{"compound": "Ta3WAl12", "space_group": "Immm", "system": "+1% biaxial strain in the (001) plane", "method": "DFT (r2SCAN)", "mean density of states in a window of roughly ±0.4 eV centred on EF [states/eV per atom]": 0.256, "total energy per atom referenced to zero strain [meV per atom]": 3.442, "average in-plane normal stress (+ tensile, − compressive) [GPa]": 3.531}
{"compound": "Au₂Co₂TeO₆", "space_group": "C2/m", "system": "+4.5% biaxial strain in the (010) plane", "method": "LDA+U", "mean density of states in a window of roughly ±0.4 eV centred on EF [states/eV per atom]": 0.061, "electron spin polarization in an energy window around EF [%]": 17.13, "largest on-site spin moment [μB]": 2.619}
{"compound": "Hf₂Zr₂S₅Te₃", "space_group": "Pm", "system": "-3.6% uniaxial strain along [001]", "method": "r2SCAN+D3(BJ)", "mean density of states in a window of roughly ±0.4 eV centred on EF [states/eV per atom]": 0.138, "total energy per atom referenced to zero strain [meV per atom]": 11.39, "uniaxial stress σ (positive in tension) [GPa]": -3.863}
{"compound": "W2MoAl7Co", "space_group": "Cm", "method": "hybrid DFT (HSE06)", "mean density of states in a window of roughly ±0.4 eV centred on EF [states/eV per atom]": 0.316}
{"compound": "FeIr₄", "space_group": "C2/m", "system": "-1% biaxial strain in the (001) plane", "method": "PBEsol+SOC", "mean density of states in a window of roughly ±0.4 eV centred on EF [states/eV per atom]": 0.973, "largest on-site spin moment [μB]": 2.228, "largest orbital moment magnitude on any atom [μB]": 0.093}
{"compound": "Hf₈NiCo₃", "space_group": "P4/mmm", "system": "+2.25% biaxial strain in the (001) plane, other dimensions held", "method": "DFT-PBEsol", "mean density of states in a window of roughly ±0.4 eV centred on EF [states/eV per atom]": 1.065, "electron spin polarization in an energy window around EF [%]": -9.69, "largest on-site spin moment [μB]": 0.634, "total energy per atom referenced to zero strain [meV per atom]": 17.27, "average in-plane normal stress (+ tensile, − compressive) [GPa]": 7.009}
{"compound": "Pd₅Al", "space_group": "Pmmn", "method": "BLYP", "mean density of states in a window of roughly ±0.4 eV centred on EF [states/eV per atom]": 0.808}
{"compound": "Cu₃IrCd₈", "space_group": "Pm3̄m", "method": "optB88-vdW", "mean density of states in a window of roughly ±0.4 eV centred on EF [states/eV per atom]": 0.400}
{"compound": "Co₅Cu₂Ag₇", "space_group": "P4/mmm", "method": "BEEF-vdW", "mean density of states in a window of roughly ±0.4 eV centred on EF [states/eV per atom]": 0.928, "electron spin polarization in an energy window around EF [%]": -71.17, "largest on-site spin moment [μB]": 1.768}
{"compound": "VFeNi₄", "space_group": "Cmmm", "system": "on the lattice of VFePd4", "method": "DFT-PBEsol", "remark": "doubtful", "mean density of states in a window of roughly ±0.4 eV centred on EF [states/eV per atom]": 1.287, "Voigt–Reuss–Hill shear modulus [GPa]": 40.62, "modulus of elasticity (Hill average) [GPa]": 89.36, "largest on-site spin moment [μB]": 2.701, "Voigt-Reuss-Hill Poisson ratio ν_VRH": 0.100, "longitudinal acoustic velocity (polycrystalline average) [km/s]": 3.647}
{"compound": "FePt₂Zn", "space_group": "Pmmm", "system": "spins parallel", "method": "hybrid DFT (HSE06)", "mean density of states in a window of roughly ±0.4 eV centred on EF [states/eV per atom]": 0.281, "electron spin polarization in an energy window around EF [%]": -32.23, "largest on-site spin moment [μB]": 3.569}
{"compound": "HfZrTi2Si8", "space_group": "Pm", "system": "-0.8% biaxial strain in the (100) plane", "method": "LAK", "mean density of states in a window of roughly ±0.4 eV centred on EF [states/eV per atom]": 0.257}
{"compound": "La₂Ni₂O₅", "space_group": "C2/c", "method": "TM", "mean density of states in a window of roughly ±0.4 eV centred on EF [states/eV per atom]": 0.088, "electron spin polarization in an energy window around EF [%]": -38.77, "largest on-site spin moment [μB]": 1.512}
{"compound": "Ag₄Cu₅Al₃", "space_group": "P3m1", "method": "SOGGA", "mean density of states in a window of roughly ±0.4 eV centred on EF [states/eV per atom]": 0.267}
{"compound": "FeCoRuGe", "space_group": "P3m1", "system": "P3m1 order with 67% unlike pairs", "method": "hybrid DFT (HSE06)", "mean density of states in a window of roughly ±0.4 eV centred on EF [states/eV per atom]": 0.180, "electron spin polarization in an energy window around EF [%]": 77.28, "largest on-site spin moment [μB]": 3.394}
{"compound": "C14 TiCr₂", "space_group": "P6₃/mmc", "system": "-3% biaxial strain in the (0001) plane", "method": "DFT (r2SCAN)", "mean density of states in a window of roughly ±0.4 eV centred on EF [states/eV per atom]": 0.723, "total energy per atom referenced to zero strain [meV per atom]": 25.44, "average in-plane normal stress (+ tensile, − compressive) [GPa]": -9.883}
{"compound": "Ta₂NbMo₃", "space_group": "I4/mmm", "method": "LDA (VWN)", "mean density of states in a window of roughly ±0.4 eV centred on EF [states/eV per atom]": 0.756}
{"compound": "LaLu₂O₄", "space_group": "Cmcm", "method": "r2SCAN-L", "mean density of states in a window of roughly ±0.4 eV centred on EF [states/eV per atom]": 0.214}
{"compound": "Ru₅RhCo₁₀", "space_group": "C222", "method": "optPBE-vdW", "mean density of states in a window of roughly ±0.4 eV centred on EF [states/eV per atom]": 1.503, "electron spin polarization in an energy window around EF [%]": -0.67, "largest on-site spin moment [μB]": 1.004}
{"compound": "VCo₃", "space_group": "P6₃/mmc", "system": "-3% biaxial strain in the (10-10) plane", "method": "mBEEF", "mean density of states in a window of roughly ±0.4 eV centred on EF [states/eV per atom]": 0.698}
{"compound": "BaMg₂LaFe", "space_group": "P4/mmm", "system": "P4/mmm order", "method": "LAK", "mean density of states in a window of roughly ±0.4 eV centred on EF [states/eV per atom]": 0.790}
{"compound": "W₄ReMo₃Sn₄", "space_group": "Amm2", "system": "+1.5% biaxial strain in the (100) plane, other dimensions held", "method": "hybrid DFT (HSE06)", "mean density of states in a window of roughly ±0.4 eV centred on EF [states/eV per atom]": 0.327, "total energy per atom referenced to zero strain [meV per atom]": 10.57, "average in-plane normal stress (+ tensile, − compressive) [GPa]": 5.898}
{"compound": "Ta₆O", "space_group": "C2/m", "system": "at 3 GPa", "method": "hybrid DFT (HSE06)", "mean density of states in a window of roughly ±0.4 eV centred on EF [states/eV per atom]": 0.413}
{"compound": "Fe5Co5PtNi", "space_group": "Imm2", "system": "+1% biaxial strain in the (001) plane, other dimensions held", "method": "DFT-PBEsol", "mean density of states in a window of roughly ±0.4 eV centred on EF [states/eV per atom]": 0.864, "electron spin polarization in an energy window around EF [%]": -60.24, "largest on-site spin moment [μB]": 2.906, "average in-plane normal stress (+ tensile, − compressive) [GPa]": 4.271}